{"formula": "m-ZrO₂", "case": "Hf_Zr-La_Zr, charge 0, spin 1/2, about C1 symmetry, nucleus: Zr with 7 O at 2.03 to 2.33 Å, 3.9 Å from the atom with the most spin", "xc": "r2SCAN on HSE06 geometries", "remark": "a lower, rearranged state exists; the isotropic part is numerically unsure by about 3 MHz; the isotropic part lacks core polarization; in a test radical the isotropic part was over 25% off the all-electron value", "isotropic ⁹¹Zr hyperfine coupling a [MHz]": -3.34}
{"formula": "ordered Hf₀.₅Zr₀.₅O₂", "sg": "Pc", "case": "Al_Hf-W_Hf, polar orthorhombic phase, Hf and Zr in alternate (001) planes, charge 0, spin 1/2, about C1 symmetry, nucleus: Zr with 7 O at 2.01 to 2.35 Å, 3.46 Å from the atom with the most spin", "xc": "hybrid DFT (HSE06)", "remark": "hardly checked against measurements for such a metal; the isotropic part is numerically unsure by about 3 MHz; the isotropic part lacks core polarization", "isotropic ⁹¹Zr hyperfine coupling a [MHz]": -10.6}